3C-SiC (F-43m) with Zn on 6.25% of the C sites (3.0×10²¹ cm⁻³), periodic array of neutral dopants, at the undoped r2SCAN lattice, no spin-orbit coupling by LAK on r2SCAN geometries (remark: not checked against measurements; the valence band edge is ill-defined) => calculated average energy of the spin-minority Zn p gap state, referenced to the valence-band maximum 1.88 eV, calculated lower edge of the minority-spin Zn p in-gap level relative to the valence band maximum 1.57 eV, calculated top of the minority-spin Zn p level in the gap above the valence band edge 2.33 eV, occupation of the Zn p level in the gap, minority spin 50 %, on-site Zn contribution to the minority-channel Zn p state in the forbidden gap 29 %